| Formula | Symmetry | Case | Method | Result |
|---|---|---|---|---|
| maslovite (BiPtTe) | - | - | r²SCAN+rVV10 | cell volume per atom 24.9 Å^3/atom |
| KGeBrF₂ | P2₁/m | - | r²SCAN+rVV10 | maximum zone-center phonon frequency without the nonanalytic correction 556 cm-1; wavenumber of the most intense Raman band in the 120–400 cm⁻¹ region 142 cm-1; absolute Raman efficiency of the dominant line in the 120–400 cm⁻¹ window 1293.8 10⁻⁹ per cm and steradian; total Raman scattering efficiency in the 120–400 cm⁻¹ range (excluding LO modes) 1449.4 10⁻⁹ per cm and steradian; area of the most intense Raman band in the 120–400 cm⁻¹ range as a percentage of the full-spectrum area 32 % |
| RbLiBeF4 | F-43m | - | DFT-r2SCAN | heat of formation -3.30 eV per atom |
| LaAgGeS₄ | Ama2 | - | DFT-r2SCAN | mass density 4.57 g cm⁻³; formation energy ΔE_cp relative to the most competing phases 5 meV atom⁻¹; energy of cohesion 4.36 eV per atom |
| LiPdSn₄ | I4/mcm | - | r²SCAN, for the best-conducting or the mean polarisation | energy of the first plasmon for the polarisation of highest conductivity or averaged over polarisations 14.03 eV |
| AgTaS₂ | P6̄m2 | - | PBEsol with the coupling to phonons | linear specific heat coefficient 2.64 mJ/(mol K²) |
| CuSe | P4/nmm | - | r²SCAN+rVV10 | magnetic moment per atom 0.00 μB/atom |
| Ti₂SbP | P6₃/mmc | - | DFT-r2SCAN | r2SCAN electron-phonon resistivity at 300 K in the lowest-resistivity direction 27.10 μΩ·cm |
| ScNiSi₂ (131) | Cmcm | without spin polarization | DFT-r2SCAN | work function 4.33 eV |
| La₄Ti₃O₁₂ | R3̄ | - | DFT-r2SCAN | mass density 6.32 g cm⁻³; formation energy ΔE_cp relative to the most competing phases 9 meV atom⁻¹; energy of cohesion 7.01 eV per atom |
| titanite (CaTiSiO₅) | C2/c | - | r²SCAN+rVV10 | calculated band gap 3.50 eV |
| K₂ZnMo₂O₈·2H₂O | P1̄ | - | r²SCAN+rVV10 | calculated band gap 4.40 eV |
| NaBiCl₄ | I4₁/a | - | DFT-r2SCAN | calculated direct gap E_g^dir 3.88 eV |
| Th3OsGa2Al3 | P-62m | - | DFT-r2SCAN | ρ(300 K) for 8 nm × 8 nm wire from r2SCAN 54.4 μΩ·cm |
| LaCo4B4 | P42/n | - | DFT-r2SCAN | rigidity modulus 116.3 GPa; Young modulus 295 GPa |
| Be₂Zn | Fd3̄m | - | DFT-r2SCAN | mass density 4.70 g cm⁻³; formation energy ΔE_cp relative to the most competing phases 43 meV atom⁻¹; energy of cohesion 2.98 eV per atom; DOS(E_F) 0.11 per eV per atom |